First-principles data

PBEsol run on CrGeF6 (space group R-3) finished: Θ_D (elastic) = 285.8 K
PBEsol run on AgZn2AlS4 (space group I-42m) finished: Θ_D (elastic) = 322.4 K
PBEsol run on NaLiSrBr4 (space group Cm) finished: Θ_D (elastic) = 128.2 K
PBEsol run on InAlPSb (space group Cm) finished: Θ_D (elastic) = 285.8 K
rev-vdW-DF2 run on Sn3Si5 (space group R3m) finished: Θ_D (elastic) = 353.9 K
PBEsol run on Cd2Ge2P3As (space group C2) finished: Θ_D (elastic) = 312.4 K
PBEsol run on Sr2InBiO6 (space group C2/m) finished: Θ_D (elastic) = 376.0 K
HSE06 run on Mo2Al (space group Cmcm) finished: Θ_D (elastic) = 449.9 K
PBEsol run on CaGa2SiN4 (space group I-42m) finished: Θ_D (elastic) = 564.2 K
HSE06 run on YTlSSe (space group P-6m2) finished: Θ_D (elastic) = 218.3 K
PBEsol run on La2SbTe (space group P4/mmm) finished: Θ_D (elastic) = 224.0 K
N12 run on TiSiC2 (space group P3m1) finished: Θ_D (elastic) = 680.3 K
EAM (force field) run on AuNi2 (space group I4/mmm) finished: Θ_D (elastic) = 202.7 K
PBEsol run on RbMg4P2Bi (space group R-3m) finished: Θ_D (elastic) = 283.7 K
PBEsol run on RuPdP (space group F-43m) finished: Θ_D (elastic) = 435.6 K
PBEsol run on Pd5Sn (space group C2/m) finished: Θ_D (elastic) = 285.7 K